First-principles data

Q: What does r2SCAN+rVV10 give for a loss peak (mostly the O-H stretch of hydrogen-bonded OH bonded to Hf and Si) in the infrared difference spectrum (after less before, reacting groups only, field normal to the surface, 20 cm-1 line width) of the step O-HfI3* + NH3 → O-HfI2(NH2)* + HI (earlier: HfI4 binds at O-H and loses I as HI) on hydroxylated α-cristobalite SiO2(101) (single silanols, 4.9 OH/nm²) (lateral cell size 1.6 nm²) (remark: not checked against measurements; the product may have lower forms)?
A: The infrared intensity lost (per cell, as that of one line of the same height) is 2.0 km/mol.